First-principles data

amorphous oxide of In and Ga in the atomic ratio 2:1, O atom (neighbours Ga at 1.92 Å (which has 5 O), Ga at 1.94 Å (4 O), In at 2.06 Å (5 O)), pristine, quenched model 5, 1 eV broadening, energies calibrated against the measured ZnO peak; r2SCAN with a full core hole (remark: such values missed their lab check; a learned potential made the glass); O K-edge XANES onset energy at σ = 0.25 Mb: 531.92 eV; centroid energy of the O K-edge absorption spectrum between 528 and 548 eV: 538.45 eV; E_peak (O K-edge XAS, peak 1 of 2): 534.2 eV; hν at the 2nd of 2 O K-edge absorption maxima: 537.2 eV